wurtzite ZnO, Ir dopant on a Zn site (Ir_{Zn}), M_tot = 0 μ_B at q = +3, M_tot = 1 μ_B at q = +2 | DD-r2SCAN (remark: such barriers missed their lab check, and real ones can be far lower) | ΔE_b for e⁻ capture (Marcus), initial charge state +3: 0.28 eV | classical thermal barrier for hole capture from the 1D configuration-coordinate model, starting charge state +2: 0.00 eV | Marcus hole-capture barrier, q = +2: 0.01 eV
HfO2 (space group Pca21), N on O's site, on the O site with 3 Hf neighbours at a mean 2.10 Å, net spin 0 μB at charge +1 and 1 μB at charge 0 | DFT-HSE06 (remark: a lower electronic state was found; the carrier changes its orbital on the way; one vibration describes it poorly; such barriers missed their lab check, and real ones can be far lower) | ΔE_b for e⁻ capture (Marcus), initial charge state +1: 0.10 eV | classical thermal barrier for hole capture from the 1D configuration-coordinate model, starting charge state 0: 0.07 eV | Marcus hole-capture barrier, q = 0: 0.15 eV
zinc-blende ZnS, Cr dopant on a Zn site (Cr_{Zn}), M_tot = 3 μ_B at q = +1, M_tot = 4 μ_B at q = 0 | DFT-r2SCAN (remark: such barriers missed their lab check, and real ones can be far lower) | ΔE_b for e⁻ capture (Marcus), initial charge state +1: 1.54 eV | Marcus hole-capture barrier, q = 0: 0.10 eV
rutile SnO₂, Fe dopant on a Sn site (Fe_{Sn}), M_tot = 3 μ_B at q = +1, M_tot = 4 μ_B at q = 0 | HISS (remark: a lower electronic state was found; such barriers missed their lab check, and real ones can be far lower) | ΔE_b for e⁻ capture (Marcus), initial charge state +1: 1.65 eV | classical thermal barrier for hole capture from the 1D configuration-coordinate model, starting charge state 0: 0.00 eV | Marcus hole-capture barrier, q = 0: 0.00 eV
BN (space group F-43m), Cr on B's site, net spin 2 μB at charge +1 and 3 μB at charge 0 | DFT-r2SCAN (remark: such barriers missed their lab check, and real ones can be far lower) | ΔE_b for e⁻ capture (Marcus), initial charge state +1: 1.44 eV | classical thermal barrier for hole capture from the 1D configuration-coordinate model, starting charge state 0: 1.70 eV | Marcus hole-capture barrier, q = 0: 1.52 eV
monoclinic Ga₂O₃, vacancy–Zr complex (Va_{Ga}–Zr_{Ga}), at Ga sites with 4 O neighbors (average 1.84 Å) and 4 O neighbors (average 1.84 Å), spin moment 1 μB in the -1 charge state and 0 μB in the -2 charge state, with the -1 charge state in a metastable structure | DFT-r2SCAN (remark: it has rearranged away from the named sites; one charge is never the lowest (negative U); from an extrapolated curve; such barriers missed their lab check, and real ones can be far lower) | ΔE_b for e⁻ capture (Marcus), initial charge state -1: 0.63 eV
ordered Hf₀.₅Zr₀.₅O₂ (space group Pc), H–W complex (Hᵢ–W_{Hf}), total magnetic moment 1 μB for q = +2 and 2 μB for q = +1, metastable configuration at q = +1 | DFT-HSE06 (remark: the pair isn't bound at some charges; the host also self-traps holes; such barriers missed their lab check, and real ones can be far lower) | Marcus hole-capture barrier, q = +1: 1.50 eV
zinc-blende BAs, Ni dopant on a B site (Ni_{B}), M_tot = 3 μ_B at q = 0, M_tot = 2 μ_B at q = -1 | DFT-HSE06 (remark: such barriers missed their lab check, and real ones can be far lower) | ΔE_b for e⁻ capture (Marcus), initial charge state 0: 1.80 eV | Marcus hole-capture barrier, q = -1: 0.26 eV
wurtzite GaN (space group P6₃mc), vacancy–Ge complex (Va_{Ga}–Ge_{Ga}), M_tot = 3 μ_B at q = +1, M_tot = 2 μ_B at q = 0 | DFT-r2SCAN (remark: the spin is unsure; the carrier moves to other atoms on the way, and a lower barrier may exist; such barriers missed their lab check, and real ones can be far lower) | ΔE_b for e⁻ capture (Marcus), initial charge state +1: 1.87 eV
cubic Sc₂O₃ (space group Ia3̄), N dopant on an O site (N_{O}), M_tot = 0 μ_B at q = +1, M_tot = 1 μ_B at q = 0 | DD-r2SCAN (remark: a lower electronic state was found; the carrier changes its orbital on the way; one vibration describes it poorly; such barriers missed their lab check, and real ones can be far lower) | ΔE_b for e⁻ capture (Marcus), initial charge state +1: 0.14 eV | classical thermal barrier for hole capture from the 1D configuration-coordinate model, starting charge state 0: 0.02 eV | Marcus hole-capture barrier, q = 0: 0.10 eV
zinc-blende CdTe (space group F-43m), Mo on Cd's site, net spin 3 μB at charge +1 and 4 μB at charge 0 | DD-r2SCAN (remark: such barriers missed their lab check, and real ones can be far lower) | ΔE_b for e⁻ capture (Marcus), initial charge state +1: 0.18 eV | Marcus hole-capture barrier, q = 0: 0.39 eV
c-Si, O–Zn complex (Oᵢ–Zn_{Si}), total magnetic moment 0 μB for q = 0 and 1 μB for q = -1, metastable configuration at q = 0 | DD-r2SCAN (remark: such barriers missed their lab check, and real ones can be far lower) | ΔE_b for e⁻ capture (Marcus), initial charge state 0: 0.04 eV | Marcus hole-capture barrier, q = -1: 0.09 eV
zinc-blende GaAs, vacancy–C complex (Va_{Ga}–C_{As}), total magnetic moment 0 μB for q = 0 and 1 μB for q = -1, metastable configuration at q = -1 | DD-r2SCAN (remark: the same atoms are lower as another defect; the pair isn't bound at some charges; other motions may carry the capture; such barriers missed their lab check, and real ones can be far lower) | Marcus hole-capture barrier, q = -1: 0.23 eV
bixbyite In2O3 (space group Ia-3), Ga on In's site next to a vacancy of In, on the In site with 6 O neighbours at a mean 2.19 Å and the In site with 6 O neighbours at a mean 2.19 Å, net spin 2 μB at charge +1 and 1 μB at charge 0 | HISS (remark: the same atoms are lower as another defect; the host also self-traps holes; such barriers missed their lab check, and real ones can be far lower) | Marcus hole-capture barrier, q = 0: 0.00 eV
wurtzite AlN (space group P63mc), Mn on Al's site, net spin 4 μB at charge 0 and 5 μB at charge -1 | DD-r2SCAN (remark: such barriers missed their lab check, and real ones can be far lower) | Marcus hole-capture barrier, q = -1: 0.89 eV
α-quartz SiO2 (space group P3221), N on O's site next to interstitial Li, net spin 1 μB at charge -1 and 0 μB at charge -2, in a metastable form at charge -1 | DFT-HSE06 (remark: one charge is never the lowest (negative U); the pair isn't bound at some charges; one vibration describes it poorly; from an extrapolated curve; such barriers missed their lab check, and real ones can be far lower) | ΔE_b for e⁻ capture (Marcus), initial charge state -1: 0.26 eV | Marcus hole-capture barrier, q = -2: 1.68 eV
4H-SiC (space group P63mc), C on Si's site next to Mg on Si's site, on the quasi-cubic site of Si and the quasi-cubic site of Si, net spin 1 μB at charge -1 and 0 μB at charge -2 | DFT-r2SCAN (remark: other motions may carry the capture; such barriers missed their lab check, and real ones can be far lower) | Marcus hole-capture barrier, q = -2: 0.47 eV